Calculated properties

We ran DFT-HSE06 on CsBeF3 (space group Pnma) and found that its calculated band gap is 8.92 eV.